We ran r2SCAN meta-GGA on triclinic magnesium vanadium oxide Mg8V5O16 in P1, triclinic and found that its shear modulus is 90 GPa and its Young's modulus is 228 GPa.